* low-density amorphous structure of InGaZnO4 at 5.53 grams per cubic centimetre, Zn atom (bonded to 4 O and 1 H; to 4 O without the defect; 1.71 Å from the defect) at interstitial H (charge -1; as H on metal; nearest metals Ga at 1.6 Å, Zn at 1.7 Å, Ga at 3.1 Å, Ga at 3.1 Å and Ga at 3.1 Å): r2SCAN meta-GGA (remark: not checked against measurements; a learned potential made the glass; usually not the lowest form at this charge; without the cell's charged background, about 0.2 eV higher per unit of positive charge; with the core hole its sign may differ) Zn 1s XPS binding energy shift (initial-state approximation) referenced to the mean of all Zn sites in the defect-free film 0.09 eV, Zn 1s binding energy shift in the initial-state approximation, relative to the same atom without the defect -0.03 eV